Compound & Space group & Method & Mean S–neighbor distance (4 nearest neighbors) [Å] & Mean Se–neighbor distance (4 nearest neighbors) [Å] \\
\hline
Mg3Hg3SeS5 & Cm & PBE & 2.539 & 2.622 \\